Simulation summary

Within DFT-r2SCAN, a Ga atom (bonded to 4 O; 3.52 Å from the defect) at an O vacancy (charge 0; the missing O was bonded to 1 Ga and 2 Zn; nearest metals Zn at 1.8 Å, Zn at 2.4 Å, Ga at 3.5 Å, Zn at 3.6 Å and Zn at 3.6 Å) in InGaZnO$_4$ in the amorphous phase (remark: such values missed their lab check; a learned potential made the glass; it may ionize in a larger cell; includes a lasting rearrangement of the glass) is found to have a quadrupole coupling C_Q of ⁷¹Ga of 8.2 MHz and a field-gradient asymmetry η of 0.67.
Within HSE06 on r²SCAN geometries, a Ga atom (with a share of the trapped electrons; neighbours O at 1.97, 1.98, 1.99 and 2.05 Å; nearest metal Ga at 2.64 Å; 1.64 Å from the defect) at an O vacancy (charge 0; the missing O was bonded to 3 Ga; nearest metals Ga at 1.6 Å, Ga at 1.6 Å, Ga at 2.3 Å, Ga at 3.3 Å and Ga at 3.7 Å) in amorphous Ga-Zn oxide (Ga:Zn = 5:1) (remark: such values missed their lab check; a learned potential made the glass) is found to have a quadrupole coupling C_Q of ⁷¹Ga of 19.5 MHz and a field-gradient asymmetry η of 0.61.
Within HSE06 on r²SCAN geometries, a Ga atom (bonded to 4 O; 2.97 Å from the defect) at interstitial H (charge +1; as a hydroxyl; nearest metals Zn at 2.4 Å, In at 2.5 Å, In at 2.7 Å, Ga at 3.0 Å and In at 3.0 Å) in a-InGaZnO (In:Ga:Zn = 3:1:2) (remark: such values missed their lab check; a learned potential made the glass) is found to have a quadrupole coupling C_Q of ⁷¹Ga of -8.8 MHz.
Within LAK on r²SCAN geometries, a Ga atom (bonded to 5 O; 2.76 Å from the defect) at interstitial H (charge -1; as a hydroxyl; nearest metals Ga at 2.4 Å, Ga at 2.7 Å, Ga at 2.8 Å, Ga at 2.9 Å and Ga at 3.1 Å) in Ga$_2$O$_3$ in the amorphous phase (remark: such values missed their lab check; a learned potential made the glass; metals trap two of the electrons, and in HSE06 such forms are almost never as stable as charge +1) is found to have a quadrupole coupling C_Q of ⁷¹Ga of 16.3 MHz.
A Ga atom (neighbours O at 1.89, 1.90, 1.90 and 2.00 Å; H at 1.69 Å; nearest metal Ga at 2.87 Å; 1.69 Å from the defect) at an O vacancy holding one H (charge -1; as H on metal; the missing O was bonded to 1 In and 2 Ga; nearest metals Ga at 2.0 Å, In at 2.1 Å, Ga at 2.2 Å, Ga at 2.6 Å and Ga at 3.4 Å) in a-InGaZnO (In:Ga:Zn = 2:3:1) was studied in LAK on r²SCAN geometries (remark: such values missed their lab check; a learned potential made the glass; it may ionize in a larger cell; metals trap two of the electrons, and in HSE06 such forms are almost never as stable as charge +1), where its quadrupole coupling C_Q of ⁷¹Ga equals 18.2 MHz and its field-gradient asymmetry η equals 0.32.
A Ga atom (bonded to 4 O; 3.59 Å from the defect) at an O vacancy holding two H (charge 0; as two H on metals; the missing O was bonded to 3 Ga; nearest metals Ga at 2.0 Å, Ga at 2.0 Å, Ga at 2.5 Å, Ga at 3.2 Å and Ga at 3.6 Å) in amorphous In-Ga oxide (In:Ga = 1:5) was studied in DFT-r2SCAN (remark: such values missed their lab check; a learned potential made the glass), where its quadrupole coupling C_Q of ⁷¹Ga equals 22.7 MHz and its field-gradient asymmetry η equals 0.83.
Within LAK on r²SCAN geometries, a Ga atom (bonded to 4 O; 3.25 Å from the defect) at an O vacancy holding two H (charge 0; as two H on metals; the missing O was bonded to 3 Ga; nearest metals Ga at 1.8 Å, Ga at 2.0 Å, Ga at 2.4 Å, Ga at 2.8 Å and Zn at 3.2 Å) in a-InGaZnO (In:Ga:Zn = 1:4:1) (remark: such values missed their lab check; a learned potential made the glass; the sign means little, as η is near 1) is found to have a quadrupole coupling C_Q of ⁷¹Ga of -23.2 MHz.
A Ga atom (bonded to 4 O at 1.85 to 1.89 Å) in amorphous GaZnO_x (Ga/Zn = 2/1) (defect-free, melt-quenched sample 1) was studied in r²SCAN with semicore states (remark: such values missed their lab check; a learned potential made the glass), where its quadrupole coupling C_Q of ⁷¹Ga equals -10.1 MHz.
Within HSE06 on r²SCAN geometries, a Ga atom (bonded to 5 O; 3.24 Å from the defect) at an O vacancy holding two H (charge 0; as two H on metals; the missing O was bonded to 1 In and 2 Ga; nearest metals Ga at 1.9 Å, In at 2.4 Å, In at 3.1 Å, Ga at 3.3 Å and Ga at 3.4 Å) in amorphous InGaO_x (In/Ga = 1/2) (remark: such values missed their lab check; a learned potential made the glass; includes a lasting rearrangement of the glass) is found to have a quadrupole coupling C_Q of ⁷¹Ga of -10.4 MHz.
Within DFT-r2SCAN, a Ga atom (bonded to 4 O; 3.94 Å from the defect) at an O vacancy (charge 0; the missing O was bonded to 2 In and 1 Ga; nearest metals In at 1.6 Å, In at 1.8 Å, Ga at 2.2 Å, Ga at 3.6 Å and Ga at 3.7 Å) in amorphous InGaO_x (In/Ga = 1/1) (remark: such values missed their lab check; a learned potential made the glass) is found to have a quadrupole coupling C_Q of ⁷¹Ga of 6.9 MHz and a field-gradient asymmetry η of 0.52.
A Ga atom (with a share of the trapped electrons; neighbours O at 1.88, 1.90 and 1.97 Å; nearest metal Zn at 2.39 Å; 3.44 Å from the defect) at an O vacancy holding one H (charge -1; as H on metal; the missing O was bonded to 2 Ga and 2 Zn; nearest metals Ga at 1.8 Å, Zn at 2.6 Å, Zn at 2.8 Å, Zn at 3.3 Å and Zn at 3.4 Å) in amorphous GaZnO_x (Ga/Zn = 1/2) was studied in DFT-r2SCAN (remark: such values missed their lab check; a learned potential made the glass; metals trap two of the electrons, and in HSE06 such forms are almost never as stable as charge +1; includes a lasting rearrangement of the glass), where its quadrupole coupling C_Q of ⁷¹Ga equals -24.2 MHz and its field-gradient asymmetry η equals 0.63.
Within HSE06 on r²SCAN geometries, a Ga atom (neighbours O at 1.86, 1.87, 1.87 and 1.88 Å; nearest metal Ga at 2.88 Å; 2.31 Å from the defect) at an O vacancy (charge +2; the missing O was bonded to 2 Ga and 1 Zn; nearest metals Zn at 2.2 Å, Ga at 2.3 Å, Ga at 2.3 Å, Ga at 3.0 Å and Ga at 3.2 Å) in a-InGaZnO (In:Ga:Zn = 1:2:1) (remark: such values missed their lab check; a learned potential made the glass) is found to have a quadrupole coupling C_Q of ⁷¹Ga of 10.1 MHz and a field-gradient asymmetry η of 0.33.
Within DFT-r2SCAN, a Ga atom (bonded to 4 O; 2.53 Å from the defect) at an O vacancy (charge +2; the missing O was bonded to 1 In, 1 Ga and 1 Zn; nearest metals In at 2.2 Å, Ga at 2.5 Å, Zn at 2.7 Å, Zn at 3.0 Å and Ga at 3.8 Å) in a-InGaZnO (In:Ga:Zn = 1:3:2) (remark: such values missed their lab check; a learned potential made the glass; includes a lasting rearrangement of the glass; the sign means little, as η is near 1) is found to have a quadrupole coupling C_Q of ⁷¹Ga of 19.1 MHz and a field-gradient asymmetry η of 0.96.
Within DFT-r2SCAN, a Ga atom (with a share of the trapped electrons; neighbours O at 1.90, 1.92 and 1.97 Å; nearest metal Ga at 2.80 Å; 1.55 Å from the defect) at an O vacancy (charge 0; the missing O was bonded to 2 In and 2 Ga; nearest metals Ga at 1.5 Å, Ga at 1.7 Å, In at 2.3 Å, In at 2.4 Å and Ga at 3.4 Å) in a-InGaZnO (In:Ga:Zn = 4:1:1) (remark: such values missed their lab check; a learned potential made the glass; the structure isn't a minimum in HSE06) is found to have a quadrupole coupling C_Q of ⁷¹Ga of 15.6 MHz and a field-gradient asymmetry η of 0.44.
Within DFT-r2SCAN, a Ga atom (bonded to 4 O at 1.77 to 1.88 Å) in a-InGaZnO (In:Ga:Zn = 5:1:3) (defect-free, melt-quenched sample 2) (remark: such values missed their lab check; a learned potential made the glass; the sign means little, as η is near 1) is found to have a quadrupole coupling C_Q of ⁷¹Ga of -17.7 MHz and a field-gradient asymmetry η of 0.90.
A Ga atom (neighbours O at 1.88, 1.90, 1.93 and 2.03 Å; H at 1.66 Å; nearest metal Zn at 2.89 Å; 1.66 Å from the defect) at an O vacancy holding two H (charge 0; as two H on metals; the missing O was bonded to 3 In and 1 Ga; nearest metals Ga at 1.8 Å, In at 2.3 Å, In at 2.7 Å, In at 2.7 Å and In at 3.4 Å) in a-InGaZnO (In:Ga:Zn = 3:1:1) was studied in HSE06 on r²SCAN geometries (remark: such values missed their lab check; a learned potential made the glass), where its quadrupole coupling C_Q of ⁷¹Ga equals 5.2 MHz and its field-gradient asymmetry η equals 0.40.
A Ga atom (bonded to 4 O at 1.82 to 1.90 Å) in amorphous In-Ga-Zn oxide (In:Ga:Zn = 2:1:3) (defect-free, quenched sample 2) was studied in LAK on r²SCAN geometries (remark: such values missed their lab check; a learned potential made the glass), where its quadrupole coupling C_Q of ⁷¹Ga equals 18.6 MHz.
A Ga atom (neighbours O at 1.82, 1.88 and 1.88 Å; H at 1.64 Å; nearest metal Zn at 3.06 Å; 1.64 Å from the defect) at an O vacancy holding one H (charge +1; as H on metal; the missing O was bonded to 1 In, 1 Ga and 1 Zn; nearest metals Ga at 1.7 Å, Zn at 2.1 Å, In at 2.1 Å, In at 3.6 Å and In at 3.8 Å) in amorphous In-Ga-Zn oxide (In:Ga:Zn = 2:1:1) was studied in DFT-r2SCAN (remark: such values missed their lab check; a learned potential made the glass), where its quadrupole coupling C_Q of ⁷¹Ga equals -12.3 MHz and its field-gradient asymmetry η equals 0.43.
A Ga atom (bonded to 4 O at 1.77 to 1.90 Å) in amorphous Ga-Zn oxide (Ga:Zn = 1:1) (defect-free, quenched sample 2) was studied in HSE06 on r²SCAN geometries (remark: such values missed their lab check; a learned potential made the glass), where its quadrupole coupling C_Q of ⁷¹Ga equals -17.7 MHz.
A Ga atom (bonded to 4 O; 3.76 Å from the defect) at interstitial H (charge -1; as H on metal; nearest metals Ga at 1.8 Å, In at 1.8 Å, In at 2.9 Å, Ga at 3.0 Å and Ga at 3.3 Å) in amorphous In-Ga oxide (In:Ga = 2:1) was studied in HSE06 on r²SCAN geometries (remark: such values missed their lab check; a learned potential made the glass; usually not the lowest form at this charge), where its quadrupole coupling C_Q of ⁷¹Ga equals 16.9 MHz.
Within LAK on r²SCAN geometries, a Ga atom (bonded to 4 O; 2.75 Å from the defect) at interstitial H (charge -1; as H on metal; nearest metals In at 1.9 Å, In at 2.0 Å, Ga at 2.8 Å, Ga at 3.0 Å and In at 3.5 Å) in a-InGaZnO (In:Ga:Zn = 3:2:1) (remark: such values missed their lab check; a learned potential made the glass; the structure isn't a minimum in HSE06; usually not the lowest form at this charge) is found to have a quadrupole coupling C_Q of ⁷¹Ga of 21.8 MHz.
A Ga atom (bonded to 4 O at 1.79 to 1.89 Å) in a-InGaZnO (In:Ga:Zn = 4:2:3) (defect-free, melt-quenched sample 1) was studied in DFT-r2SCAN (remark: such values missed their lab check; a learned potential made the glass), where its quadrupole coupling C_Q of ⁷¹Ga equals 15.7 MHz and its field-gradient asymmetry η equals 0.72.